[DFT (LDA)] Ni3AgCu2Al8 (space group Pm) (remark: doubtful: it includes the strain energy of another functional's geometry): alloy formation enthalpy from the R3m parent compounds Ag2CuAl4 and Ni2CuAl4 = 19.93 meV/atom